First-principles data

Compound; Space group; Method; Volume per atom [Å^3/atom]
Pb4SnS2Se3; R3m; PBEsol; 26.9